Simulation summary

SnSi3Ge4 [#160], neutral germanium monovacancy (site 1 of 4), 32-atom cell by DFT-PBEsol → density of states within about 0.4 eV of the Fermi level 0.178 states/eV per atom
D024 HfPd3 [P63/mmc], Ta substituting for Hf (site 1 of 2), 25% Ta by DFT-PBE → density of states within about 0.4 eV of the Fermi level 0.307 states/eV per atom
HfTiNb2O8 [Cm] by DFT-PBEsol (remark: doubtful) → density of states within about 0.4 eV of the Fermi level 0.201 states/eV per atom
Nb3TaC2N2 [#6], carbon-site boron (next to 4 Nb and 2 Ta), 12.5% B by DFT-PBEsol → density of states within about 0.4 eV of the Fermi level 0.523 states/eV per atom
W3MoGe4Si4 [#107] by DFT-PBEsol → density of states within about 0.4 eV of the Fermi level 0.186 states/eV per atom, energy of mixing from WGeSi and MoGeSi in the I4mm structure -1.134 meV/atom
SrAg2Ga intermetallic [#166], strontium-site calcium, 25% Ca by PW91 → density of states within about 0.4 eV of the Fermi level 0.478 states/eV per atom
vanadium nickel silicide VNiSi [#189] by DFT (r2SCAN) (remark: not the ground state) → density of states within about 0.4 eV of the Fermi level 0.626 states/eV per atom, spin polarisation near the Fermi level 25.67 %, largest spin moment on one atom 1.198 μB
A15 triniobium aluminide [#223] by DFT-PBEsol → density of states within about 0.4 eV of the Fermi level 1.282 states/eV per atom